Computed values

| Compound | Space group | Functional | Result |
|---|---|---|---|
| Nb8Al | Fmmm, No. 69 | GFN1-xTB (tight binding) | G_VRH 41.87 GPa; Young's modulus (Voigt–Reuss–Hill average) 111.7 GPa; Poisson's ratio (Voigt–Reuss–Hill average) 0.334; polycrystalline P-wave velocity 4.557 km s⁻¹; vt (polycrystal) 2.273 km s⁻¹; Debye characteristic temperature from elastic data 292.2 K |
| In2Al3As3P2 | Imm2, No. 44 | SevenNet-0 (machine-learned potential) | G_VRH 28.37 GPa; Young's modulus (Voigt–Reuss–Hill average) 74.27 GPa; Poisson's ratio (Voigt–Reuss–Hill average) 0.309; estimated Vickers hardness (empirical correlation) 4.284 GPa; polycrystalline P-wave velocity 5.030 km s⁻¹; vt (polycrystal) 2.644 km s⁻¹ |
| Lu2CN2O2 | P63/mmc, No. 194 | PBEsol | G_VRH 30.43 GPa; Young's modulus (Voigt–Reuss–Hill average) 85.06 GPa; c11 199.9 GPa; c12 101.1 GPa; c13 96.47 GPa |
| Mg2SnSiP4 | I-4 | PET-OMat-S (machine-learned potential) | G_VRH 31.84 GPa; Young's modulus (Voigt–Reuss–Hill average) 81.77 GPa; c11 95.61 GPa; c12 46.86 GPa; c13 50.17 GPa; c33 82.78 GPa |
| SrSnF6 | Fm-3m | SevenNet-0 (machine-learned potential) | G_VRH 19.39 GPa; Young's modulus (Voigt–Reuss–Hill average) 51.72 GPa; c11 130.6 GPa; c12 12.32 GPa; c44 7.06 GPa; Poisson's ratio (Voigt–Reuss–Hill average) 0.333 |
| La2Zn3InAl4 | Amm2 | MACE-MPA-0 (machine-learned potential) | G_VRH 43.10 GPa; Young's modulus (Voigt–Reuss–Hill average) 107.9 GPa; Poisson's ratio (Voigt–Reuss–Hill average) 0.252; polycrystalline P-wave velocity 4.877 km s⁻¹; vt (polycrystal) 2.810 km s⁻¹; Debye characteristic temperature from elastic data 335.7 K |
| Ru2CuPtO8 | Immm, No. 71 | PET-OMat-S (machine-learned potential) | G_VRH 82.30 GPa; Young's modulus (Voigt–Reuss–Hill average) 217.4 GPa; Poisson's ratio (Voigt–Reuss–Hill average) 0.321; polycrystalline P-wave velocity 6.404 km s⁻¹; vt (polycrystal) 3.289 km s⁻¹; Debye characteristic temperature from elastic data 497.6 K |
| MnFeCo2Ni6 | Pm, No. 6 | MEAM (force field) | G_VRH 79.57 GPa; Young's modulus (Voigt–Reuss–Hill average) 209.7 GPa; highest zone-center phonon frequency of the computed cell 303.9 cm⁻¹; energy of mixing ΔE_mix (reference states: FeCoNi3 and MnCoNi3, both in space group R3m) -3.583 meV/atom; Poisson's ratio (Voigt–Reuss–Hill average) 0.318; polycrystalline P-wave velocity 5.883 km s⁻¹ |
| Ti2NbGe6 | C222, No. 21 | PET-MAD-S 1.6 (machine-learned potential) | G_VRH 87.67 GPa; Young's modulus (Voigt–Reuss–Hill average) 210.5 GPa; Poisson's ratio (Voigt–Reuss–Hill average) 0.200; polycrystalline P-wave velocity 5.676 km s⁻¹; vt (polycrystal) 3.474 km s⁻¹; Debye characteristic temperature from elastic data 454.5 K |
| TiSi3C4 | R3m, No. 160 | PET-OMAD-S (machine-learned potential) | G_VRH 95.15 GPa; Young's modulus (Voigt–Reuss–Hill average) 245.5 GPa; c11 387.4 GPa; c12 106.9 GPa; c13 83.66 GPa; c33 429.7 GPa |
| HfNi6Sn | P-6m2 | MACE-MPA-0 (machine-learned potential) | G_VRH 60.73 GPa; Young's modulus (Voigt–Reuss–Hill average) 163.2 GPa; c11 258.2 GPa; c12 144.6 GPa; c13 120.6 GPa; c33 278.6 GPa |
| Zr3In | P63/mmc, No. 194 | PET-OMAD-S (machine-learned potential) | G_VRH 41.68 GPa; Young's modulus (Voigt–Reuss–Hill average) 109.7 GPa; c11 153.9 GPa; c12 79.36 GPa; c13 63.36 GPa; c33 174.0 GPa |